DFT results

1. PbTlLiO4 (space group No. 74): r2SCAN formation energy per atom -1.14 eV atom⁻¹
2. Al2ZnNb (space group No. 123): r2SCAN formation energy per atom -0.34 eV atom⁻¹
3. GaRh3Ca2Si4 (space group No. 115): r2SCAN formation energy per atom -0.77 eV atom⁻¹
4. C18H18N8Pd (space group No. 2): r2SCAN+rVV10 formation energy per atom -0.02 eV atom⁻¹
5. Ni16MgSr2 (space group No. 160): r2SCAN formation energy per atom 0.00 eV atom⁻¹
6. PuTlBr6 (space group No. 148): r2SCAN+rVV10 formation energy per atom -1.18 eV atom⁻¹
7. ScSnTaO6 (space group P42nm): r2SCAN formation energy per atom -2.91 eV atom⁻¹
8. RhWV4 (space group No. 12): r2SCAN formation energy per atom -0.26 eV atom⁻¹